{"compound": "B2 YZn", "method": "phonons alone in r2SCAN, at 300 K", "electronic mean free path ℓ at T = 300 K calculated with r²SCAN [nm]": 3.2}